Computed values

Ba(110) coating on Zr-terminated ZrB₂(0001)
functional: r²SCAN+rVV10
reversible work per unit area to separate the interface into two free surfaces: 1.74 J/m2
work of adhesion (lesser of the work of separation and twice the metal surface energy): 0.80 J/m2
Young's contact angle: 0 °
separation between the metal and substrate slabs: 3.23 angstrom

PtSb(101̄1) deposited on TiW(100) [bcc (100)]
functional: r²SCAN+rVV10
work per unit area to separate the interface into two free surfaces: 4.05 J/m2
closest atomic contact across the interface: 2.58 angstrom
Φ(PtSb) − Φ(TiW): 1.15 eV

Co(0001) coating on HfN(110)
functional: r²SCAN+rVV10
reversible work per unit area to separate the interface into two free surfaces: 3.67 J/m2
work of adhesion (lesser of the work of separation and twice the metal surface energy): 3.67 J/m2
Young's contact angle: 64 °
separation between the metal and substrate slabs: 2.14 angstrom

P63/mmc NiSb(10-11) on R-3m Bi4Se3(0001)
functional: r²SCAN+rVV10
work per unit area to separate the interface into two free surfaces: 1.19 J/m2
closest atomic contact across the interface: 2.31 angstrom
Φ(NiSb) − Φ(Bi₄Se₃): -0.55 eV

TiAl(101) coating on Ti-terminated TiB₂(0001)
functional: r²SCAN+rVV10
reversible work per unit area to separate the interface into two free surfaces: 4.33 J/m2
work of adhesion (lesser of the work of separation and twice the metal surface energy): 4.09 J/m2
Young's contact angle: 0 °
separation between the metal and substrate slabs: 2.40 angstrom

CaTe(100) deposited on HgCdTe₂(001) [zincblende (100)]
functional: r²SCAN+rVV10
work per unit area to separate the interface into two free surfaces: 0.55 J/m2
closest atomic contact across the interface: 3.23 angstrom
interface dipole (ID): -0.58 eV

CuAl(001) deposited on SrTiO₃(100)
functional: r²SCAN+rVV10
remark: this method failed a lab check: work of separation
work per unit area to separate the interface into two free surfaces: 2.19 J/m2

Ni₃C(011̄2) deposited on Pt(111)
functional: r²SCAN+rVV10
work per unit area to separate the interface into two free surfaces: 4.23 J/m2
closest atomic contact across the interface: 2.44 angstrom
Φ(Ni₃C) − Φ(Pt): -1.21 eV

Ar(100) deposited on CsPbCl₃(100)
functional: r²SCAN+rVV10
work per unit area to separate the interface into two free surfaces: 0.14 J/m2
closest atomic contact across the interface: 3.77 angstrom
interface dipole (ID): 0.02 eV

Bi(0001) coating on AlN(101̄0)
functional: r²SCAN+rVV10
remark: this method failed its lab check
reversible work per unit area to separate the interface into two free surfaces: 0.59 J/m2
work of adhesion (lesser of the work of separation and twice the metal surface energy): 0.59 J/m2
Young's contact angle: 25 °

Cr(110) on RuO2(110) (rutile structure)
functional: r²SCAN+rVV10
remark: this method failed its lab check
reversible work per unit area to separate the interface into two free surfaces: 3.79 J/m2
work of adhesion (lesser of the work of separation and twice the metal surface energy): 3.79 J/m2
Young's contact angle: 78 °

cubic GaN(111)A deposited on ScCl₃(0001)
functional: r²SCAN+rVV10
work per unit area to separate the interface into two free surfaces: 1.27 J/m2
closest atomic contact across the interface: 2.03 angstrom
interface dipole (ID): -1.23 eV

BaZrN₂(001) deposited on rhombohedral BaTiO₃(112̄0)
functional: r²SCAN+rVV10
work per unit area to separate the interface into two free surfaces: 0.56 J/m2
closest atomic contact across the interface: 2.70 angstrom
interface dipole (ID): -1.38 eV

P21/c Sr2B2O5(101) on Cmcm Ta3N5(001)
functional: r²SCAN+rVV10
work per unit area to separate the interface into two free surfaces: 1.76 J/m2
closest atomic contact across the interface: 2.11 angstrom
interface dipole (ID): -3.22 eV

Pm-3m Ca3PN(110) on Pnma LaYO3(100)
functional: r²SCAN+rVV10
work per unit area to separate the interface into two free surfaces: 0.97 J/m2
closest atomic contact across the interface: 2.22 angstrom
interface dipole (ID): -0.78 eV

LaSe(100) deposited on Ti₂AlC(0001)
functional: r²SCAN+rVV10
work per unit area to separate the interface into two free surfaces: 1.98 J/m2
closest atomic contact across the interface: 2.65 angstrom
Φ(LaSe) − Φ(Ti₂AlC): -2.52 eV

TiN(001) coating on Li-terminated LiAlO₂(101)
functional: r²SCAN+rVV10
remark: this method failed a lab check: a work of adhesion's change between two substrates
reversible work per unit area to separate the interface into two free surfaces: 1.08 J/m2
work of adhesion (lesser of the work of separation and twice the metal surface energy): 1.08 J/m2
Young's contact angle: 113 °

Fm-3m TaC(100) on F-43m GaSb(100)
functional: r²SCAN+rVV10
remark: this method failed a lab check: work of separation
work per unit area to separate the interface into two free surfaces: 1.23 J/m2

Cs₂Se₃(110) deposited on CaGeN₂(100)
functional: r²SCAN+rVV10
work per unit area to separate the interface into two free surfaces: 0.68 J/m2
closest atomic contact across the interface: 1.84 angstrom
interface dipole (ID): -0.88 eV

AgCoO₂(0001) deposited on CaPtF₆(011̄2)
functional: r²SCAN+rVV10
work per unit area to separate the interface into two free surfaces: 0.68 J/m2
closest atomic contact across the interface: 2.43 angstrom
interface dipole (ID): -1.93 eV

WN(101̄0) deposited on InGaSb₂(001) [zincblende (100)]
functional: r²SCAN+rVV10
remark: this method failed a lab check: work of separation
work per unit area to separate the interface into two free surfaces: 0.53 J/m2

Cr(110) on TiSi(210) (FeB structure)
functional: r²SCAN+rVV10
remark: this method failed its lab check
reversible work per unit area to separate the interface into two free surfaces: 4.09 J/m2
work of adhesion (lesser of the work of separation and twice the metal surface energy): 4.09 J/m2
Young's contact angle: 72 °

AlInAs₂(100) [zincblende (110)] deposited on ScAlO₃(100)
functional: r²SCAN+rVV10
work per unit area to separate the interface into two free surfaces: 0.77 J/m2
closest atomic contact across the interface: 1.81 angstrom
interface dipole (ID): 1.69 eV

PdCoO₂(0001) deposited on CaSb₂O₆(112̄0)
functional: r²SCAN+rVV10
remark: this method failed a lab check: work of separation
work per unit area to separate the interface into two free surfaces: 2.86 J/m2